According to r2SCAN+rVV10, O-adsorbed Cu(110) (θ = 11.2 O/nm², initially adsorbate-free surface) (0.72 nm² supercell) (remark: a rebuilt layer, which a real surface needn't reach; from a provisional projection; r2SCAN+rVV10's magnetism here may be an artefact) has an average ICOHP of the O-Cu bonds for added O coordinated to 4 Cu of -2.07 eV and an ICOBI_avg (O–Cu) for added O with 4 O–Cu bonds of 0.26.